Relaxed structures from a DFT study of one impact of a neutral 50 eV Ar atom on a rearranged form of amorphous Al2O3 with F; incident along the normal, on a line that passes 0.41 Å from Al 1.6 Å below the top and 1.94 Å from O 0.8 Å below the top

They can include metastable forms, forms that only their symmetry keeps from distorting, and reference structures, such as a clean host or a free molecule. Many lattices were held, and may come from another functional. Learned potentials proposed many of the starting structures, and made any amorphous part.

A slab after an impact (72 Al, 16 F, 12 H and 106 O atoms), relaxed in r2SCAN with the first 60 atoms held:
206
Lattice="10.2898 10.699 0 -10.437 10.699 0 0 0 25.4" pbc="T T F"
H 0.559 4.656 2
H 0.485 15.355 2
H -0.83 11.412 2.198
H 9.533 11.412 2.198
H -4.731 10.403 2.731
H 5.632 10.403 2.731
O 0.467 5.129 2.829
O -0.616 10.666 2.761
O 9.748 10.666 2.761
O 0.393 15.828 2.829
H -1.147 6.821 3.071
H -1.221 17.52 3.071
O -5.282 10.394 3.52
O 5.081 10.394 3.52
H -4.587 14.024 3.611
H 5.776 14.024 3.611
O -1.696 6.339 3.703
H -9.363 10.731 3.696
H 1 10.731 3.696
O -1.77 17.038 3.703
O -0.469 2.857 3.856
O -3.055 9.059 3.923
O 7.309 9.059 3.923
O -0.542 13.556 3.856
O -3.043 11.811 4.008
O 7.321 11.811 4.008
O -5.227 13.43 4.013
O 5.137 13.43 4.013
O 2.407 3.369 4.13
Al -0.915 4.684 4.081
Al 1.776 5.05 4.104
O 2.843 6.349 4.106
Al -1.723 10.293 4.097
Al 8.641 10.293 4.097
O 2.334 14.068 4.13
Al -0.988 15.383 4.081
Al 1.702 15.749 4.104
O 2.77 17.048 4.106
O -8.729 11.228 4.281
O 1.634 11.228 4.281
Al 1.059 2.227 4.485
Al 0.985 12.926 4.485
O -2.481 4.029 4.639
Al -4.743 11.76 4.626
Al 5.621 11.76 4.626
O -2.555 14.728 4.639
O -0.754 8.793 4.656
O -0.828 19.492 4.656
Al -1.891 2.212 4.85
Al -4.665 9.097 4.78
Al 5.698 9.097 4.78
Al -1.964 12.911 4.85
Al -2.292 7.673 4.858
Al -2.366 18.371 4.858
O -6.587 9.044 5.201
O 3.776 9.044 5.201
O 0.419 4.942 5.326
Al -6.573 13.875 5.336
Al 3.79 13.875 5.336
O 0.345 15.641 5.326
Al -7.211 7.395 5.421
Al 3.151 7.394 5.423
O -1.016 11.419 5.425
O 9.347 11.42 5.424
Al -7.424 10.637 5.489
Al 2.937 10.636 5.491
O -6.414 12.066 5.484
O 3.947 12.066 5.486
O -3.987 7.602 5.636
O 6.375 7.599 5.631
O -4.438 10.428 5.994
O 5.929 10.43 5.987
Al -3.475 4.111 6.142
Al -0.042 8.288 6.138
Al -3.549 14.805 6.142
Al -0.113 18.985 6.136
O 0.865 2.319 6.237
O 0.793 13.017 6.239
O -5.294 14.83 6.221
O 5.07 14.833 6.221
O 1.606 7.653 6.335
O 1.537 18.355 6.334
O -1.3 7.1 6.415
O -1.374 17.8 6.414
O 2.736 4.13 6.51
O -2.732 13.254 6.546
O 7.635 13.261 6.544
O 2.659 14.847 6.493
Al 0.986 4.012 6.74
O -6.234 6.684 6.695
O 4.127 6.675 6.693
Al 0.912 14.713 6.739
Al 0.267 0.633 6.768
Al 0.189 11.33 6.772
O -8.379 10.674 6.988
O 1.974 10.668 6.986
O -3.112 5.522 7.119
O -3.188 16.219 7.115
O -0.395 9.618 7.219
O -0.459 20.321 7.212
Al -4.485 6.885 7.294
Al 5.875 6.882 7.288
Al 3.976 4.969 7.53
Al 3.897 15.677 7.525
Al -1.475 5.9 7.681
Al -4.413 10.203 7.747
Al 5.952 10.204 7.737
Al -1.551 16.597 7.675
O -0.225 4.593 7.913
O -0.301 15.292 7.91
Al 1.956 7.255 8.039
Al 8.15 12.493 8.044
Al 1.894 17.963 8.039
Al -2.22 12.488 8.05
O -0.441 1.341 8.26
O -4.046 8.442 8.3
O 6.313 8.439 8.282
O -0.52 12.034 8.265
F -6.199 13.91 8.429
F 4.104 13.933 8.405
O 2.468 5.648 8.529
O -3.197 11.176 8.476
O 7.164 11.188 8.464
O 2.398 16.355 8.528
O -5.178 5.749 8.669
O 5.183 5.745 8.673
O 0.288 7.474 8.706
Al -7.785 10.423 8.712
Al 2.569 10.413 8.71
O -5.903 10.609 8.705
O 4.448 10.605 8.67
O 0.224 18.176 8.697
O -7.597 8.56 8.904
O 2.751 8.551 8.901
Al -0.334 9.161 8.88
Al -0.397 19.863 8.871
F -2.082 3.198 9.085
F -2.161 13.895 9.086
O -1.695 5.891 9.495
O -8.092 12.109 9.495
O 2.258 12.101 9.49
O -1.77 16.592 9.487
O -9.495 10.194 9.58
O 0.862 10.185 9.591
Al 0.484 1.205 9.815
Al -0.595 4.357 9.754
Al 0.402 11.895 9.823
Al -0.67 15.058 9.75
Al -6.84 13.262 9.898
Al 3.499 13.267 9.879
Al 7.029 8.45 9.959
Al -3.33 8.463 9.984
O -1.541 8.582 10.032
O -1.62 19.279 9.997
F 0.522 3.011 10.078
F 0.435 13.704 10.077
Al 2.347 5.384 10.299
Al 2.272 16.084 10.298
Al -5.27 5.822 10.422
Al 5.088 5.811 10.428
Al -0.366 7.034 10.419
Al 4.896 10.702 10.429
Al -0.442 17.735 10.404
O 0.627 5.518 10.521
Al -5.456 10.697 10.476
O 0.552 16.22 10.514
O 3.373 4.076 10.691
O 6.497 6.949 10.73
O -3.862 6.95 10.737
Al -7.485 8.314 10.678
Al 2.87 8.313 10.674
O 6.52 10.003 10.735
O 4.841 12.469 10.729
O 3.278 14.764 10.695
O -3.824 10.001 10.815
O -5.533 12.458 10.805
O 3.517 6.666 10.882
O 3.448 17.362 10.883
O -0.912 1.149 11.017
O -0.979 11.837 11.045
Al -2.683 5.545 11.06
O 3.661 9.738 11.135
Al -2.758 16.251 11.06
F 1.089 18.671 11.137
O -4.219 4.542 11.207
F 1.161 7.968 11.166
O -6.689 9.724 11.176
O -4.291 15.247 11.236
O -1.554 4.14 11.308
O -1.629 14.848 11.3
Al 7.859 10.937 11.533
Al -2.492 10.945 11.617
F -1.442 6.679 11.85
F -1.517 17.391 11.838
Al -4.603 13.574 11.89
Al 5.752 13.564 11.852
Al -1.422 2.573 12.059
O -3.13 12.584 12.091
O 7.217 12.558 12.068
Al -1.475 13.29 12.063
F 8.337 9.905 12.729
F -2.032 10.007 12.9
F -5.397 13.776 13.323
F 4.967 13.756 13.292
F -0.603 2.603 13.486
F -0.612 13.361 13.463
